A defect pair of a Sc dopant on a Si site and a C interstitial in 4H-silicon carbide (4H, Si(k) site, q = 0, S = 1/2, approx. Cs symmetry) was studied in r2SCAN on HSE06 geometries, where its net spin on all the C atoms equals 0.71 electrons, its net spin on all the Sc atoms equals 0.14 electrons and its net spin on all the Si atoms equals 0.15 electrons.